Computed values

fluorinated wurtzite ZnO(10-10), with 11.9 F per nm², surface Zn atom (bonded to O and 2 F, and to O of the adsorbate; 0.9 Å below the adsorbate-free surface's top heavy atom) beside intact adsorbed EtOH, coverage 0.75 per nm² | PBEsol ΔSCF on r²SCAN+rVV10 geometries (remark: its lab check passed, but had no case like this; the surface is metastable, as it has a lower form) | Zn 2p3/2 relative binding energy (substrate line set to zero): -0.06 eV